DFT results

r2SCAN+rVV10 gives the (010) surface of Pt5NiGe3 (Amm2) (5.8 Å film) a surface energy of 1.63 J/m2.
DFT-r2SCAN predicts that the (001) surface of Nb6Mo5Cu (Immm) (6.7 Å film) has a surface energy of 2.87 J/m2.
DFT-PBEsol predicts that the (100) facet of triclinic gold bismuth sulfide (Au$_5$BiS$_4$) (P$\bar{1}$) (8.1-Å-thick slab) has a surface energy of 0.22 J/m2.
DFT-HSE06 gives monoclinic Ge1 Se3 Sr1(001) surface (C2/m) (18.8-Å-thick slab) (remark: doubtful: it includes the strain energy of another functional's geometry) a surface energy of 0.14 J/m2.
DFT-r2SCAN gives orthorhombic intermetallic TaSn$_2$(100) surface (Fddd) (7.0-Å-thick slab) a surface energy of 1.42 J/m2.
DFT-HSE06 gives orthorhombic intermetallic Ti$_7$Rh(010) surface (Immm) (11.2-Å-thick slab) (remark: doubtful: it includes the strain energy of another functional's geometry) a surface energy of 2.09 J/m2.
PET-OMAD-S (machine-learned potential) predicts that the (110) surface of In2GeSTe2 (I4mm) (5.9 Å film) has a surface energy of 0.17 J/m2.
PET-OMat-S (machine-learned potential) gives the (11$\bar{2}$0) facet of rhombohedral rubidium scandium sulfide (RbScS$_2$) (R$\bar{3}$m) (11.4-Å-thick slab) a surface energy of 0.40 J/m2.